Within PBEsol, MgHg2Zn2Te5 in I-4m2, #119 is found to have a mean atomic volume of 31.6 Å3/atom.